DFT results

Crystal & Case & Theory & Remark & O 1s core-level binding energy relative to EF (calibrated against one experimental peak) [eV] \\
\hline
TiN(111) with a complete O monolayer at the would-be N positions and 1/3 ML of H bound to O & surface O atom (bonded to 3 Ti; accepting an H bond from N; 0.1 Å below the adsorbate-free surface's top heavy atom) beside reacted trimethyl(pyrrolidino)silane (turned into C7H18NSi (with H from the slab, with no bond to the surface)), adsorption density 1.08 nm⁻² & r2SCAN ΔSCF on r2SCAN+rVV10 geometries & its lab check passed, but had no case like this; an idealized termination; other products may be lower; the hole is probably overscreened in this small cell & 530.45 \\